Computed values

According to HSE06, an O vacancy decorated with two H atoms in amorphous InGaZnO4 quenched at 270 K/ps (mean over sites) (remark: a learned potential made the glass; not checked against measurements; the RPA puts such levels lower in energy) has a (+2/0) level's depth below the conduction band minimum of -0.52 eV and an EC − ε(+2/0) after any downhill hop in each charge state of -0.44 eV.
At the rev-vdW-DF2//r2SCAN+rVV10 level, the reaction Al(NMe2)* + F* + Ga(NMe2)3(g) → Al(NMe2)2* + GaF(NMe2)2(g) at a top Al atom (originally bonded to 5 F) on a-AlF3 (1.39 nm² cell) (remark: not checked against measurements; one site of one small amorphous model) shows an energy change on ligand uptake of 0.01 eV.
At the scalar-relativistic r2SCAN level, a free pair of neutral aluminum and zirconium atoms (lowest electronic state found, the interaction energy over the bare nuclei's repulsion) (remark: not checked against measurements) shows a Coulomb screening factor for atoms 0.2 Å apart of 0.260, a Coulomb screening factor for atoms 0.25 Å apart of 0.200, a Coulomb screening factor for atoms 0.3 Å apart of 0.156, a Coulomb screening factor for atoms 0.35 Å apart of 0.125, a Coulomb screening factor for atoms 0.4 Å apart of 0.103 and a Coulomb screening factor for atoms 0.45 Å apart of 0.0855.
At the ωB97M-V//ωB97X-D3(BJ) level, gaseous SeF3 (name: selenium trifluoride) shows a proportion of Se 4p character in the extra electron's orbital in the optimised anion structure of 77 %, a proportion of F 2p character in the extra electron's orbital in the optimised anion structure of 22 % and a root-mean-square radius of the excess electron's orbital at the optimized anion geometry of 1.5 Å.
According to CCSD(T)//ωB97X-D3(BJ), the unimolecular decomposition of YCl2(g) to YCl(g) and Cl(g) (remark: not checked against measurements) has a ΔE_diss(0 K) of 4.79 eV.
At the optB88-vdW//rev-vdW-DF2 level, the decomposition of chemisorbed or physisorbed CH3CH2CHC to surface-bound CH3CHCHC and H on Co/Si-terminated CoSi(100) (remark: not checked against measurements) shows a ΔE_rxn (species adsorbed separately) of 0.14 eV.
At the r2SCAN level, chlorine incorporated in place of oxygen in an amorphous In-Zn-O network (In-to-Zn ratio of 1 to 1) (remark: a learned potential made the glass; not checked against measurements; some sites trap no further electrons; some of its traps are shallow in r2SCAN, and may ionise in a larger cell) shows a spread (1σ) of the +1/-1 defect transition level over sites of 0.31 eV.
At the DD-r2SCAN + one-dimensional multiphonon theory with HSE06 coupling level, interstitial H next to interstitial O in diamond cubic Si (Fd-3m) (net spin 0 μB at charge +1 and 1 μB at charge 0) (remark: one charge is never the lowest (negative U); from an extrapolated curve; other routes probably dominate; near or past the s-wave limit, so it only shows fast capture; such values missed their lab check badly, and real capture can be far faster) shows a σn (direct multiphonon, 300 K, q = +1) of 7.5e-15 cm².
According to ωB97M-V/SMD//B3LYP-D4, the conversion of H2O and Si(OH)(OSiH3)(NHSiH3)2 to SiH3(OH) and Si(OH)2(NHSiH3)2 in an aqueous medium (undissociated molecules at 1 mol/L in pure water, no explicit solvent) (remark: checked against only a few measurements) has a Gibbs free energy of reaction at 25 °C of 7.9 kJ/mol and a ΔE_rxn (electronic) of 24.2 kJ/mol.
At the ωB97M-V//r2SCAN+rVV10 level, the reaction Mo(cht)(CO)3 → Mo(cht)(CO)2* + CO (Mo(cht)(CO)3 = tricarbonyl(cycloheptatriene)molybdenum) on methylated amorphous SiO2 (a model of SiOCH), with 2.8 Si-CH3 and 1.4 OH per nm² (1.45 nm² cell) (remark: r2SCAN+rVV10 missed its lab check on barriers; one patch of a glass that a learned potential made; the slab may have a lower form) shows a barrier height measured from the adsorbed state of 1.60 eV and an apparent activation energy relative to the separated reactants of 0.75 eV.
According to optB88-vdW//rev-vdW-DF2, the reaction CH2CC* → CHCC* + H* on Ir(211) (remark: the same calculation in rev-vdW-DF2 missed its lab check) has an energy barrier for the surface reaction from the adsorbed initial state of 1.24 eV.
According to ωB97M-V//ωB97X-D3(BJ), the gas-phase dissociative electron attachment e⁻ + ZrFCl2 → ZrCl2 + F⁻ (remark: not checked against measurements) has a thermochemical onset at 0 K of 3.50 eV.
At the PBEsol ΔSCF on HSE06 geometries level, an In atom (bonded to 3 O at 2.05 to 2.37 Å and 2 P at 2.61 to 2.82 Å; 0.2 Å into the InP from the interface) in a stack of overlayer of Al2O3 on (001)-oriented InP terminated by indium atoms (remark: atoms' shifts narrowly missed their lab check; one small model of the interface) shows an In 3d binding energy shift relative to the average inside the InP layer of 0.22 eV, an In 3d XPS shift (initial-state part, referenced to the average peak position inside the InP) of -0.20 eV and a final-state part of the In 3d CLS (vs. InP interior mean) of 0.42 eV.
According to scalar-relativistic CCSD(T), a free pair of neutral aluminum and nickel atoms (lowest electronic state found, relative to the separate atoms) (remark: not checked against measurements) has an E_int at R = 0.5 Å of 719.8 eV, an E_int at R = 0.6 Å of 413.6 eV, an E_int at R = 0.7 Å of 249.2 eV, an E_int at R = 0.8 Å of 147.9 eV, an E_int at R = 1 Å of 51.73 eV and an E_int at R = 1.1 Å of 31.14 eV.
According to scalar-relativistic Hartree-Fock, an isolated pair of neutral O and In atoms (lowest electronic state found, relative to the separate atoms) (remark: not checked against measurements) has an E_int at R = 0.5 Å of 803.0 eV, an E_int at R = 0.6 Å of 446.8 eV, an E_int at R = 0.7 Å of 261.4 eV, an E_int at R = 0.8 Å of 159.1 eV, an E_int at R = 0.9 Å of 99.59 eV and an E_int at R = 1 Å of 63.61 eV.
According to r2SCAN, an In atom (with a share of the trapped electrons; neighbours O at 2.08, 2.11 and 2.12 Å; nearest metal In at 2.76 Å; 3.77 Å from the defect) at interstitial H (charge -1; as a hydroxyl; nearest metals Zn at 2.4 Å, Zn at 2.4 Å, Ga at 3.1 Å, In at 3.4 Å and Ga at 3.4 Å) in amorphous In-Ga-Zn-O (In:Ga:Zn = 1:1:4) (remark: not checked against measurements; a learned potential made the glass; metals trap two of the electrons, and in HSE06 such forms are almost never as stable as charge +1; without the cell's charged background, about 0.2 eV higher per unit of positive charge; with the core hole its sign may differ) has an initial-state contribution to the In 1s binding energy shift from the average over In atoms in the defect-free film of 0.11 eV and a defect-induced initial-state shift in the In 1s binding energy of the same atom of 0.47 eV.